Q: What does PBE give for ε-Mn?
A: The D(E) averaged from about 0.2 eV below to about 0.2 eV above E_F is 1.428 states/eV per atom and the average Fermi velocity is 3.077 10⁵ m/s.

Q: What does PBEsol give for neutral Va_O (site 3 of 3) in ordered Ba0.5Sr0.5NbO3 (P4/mmm, No. 123) (30-atom cell, from the pure elements)?
A: The energy of formation is 6.34 eV.